Computed values

We ran HSE06 on r²SCAN geometries on a Ga atom (bonded to 5 O at 1.88 to 2.14 Å) in amorphous In-Ga oxide (In:Ga = 1:5) (defect-free, quenched sample 8) (remark: such values missed their lab check; a learned potential made the glass) and found that its C_Q(⁷¹Ga) is -15.9 MHz.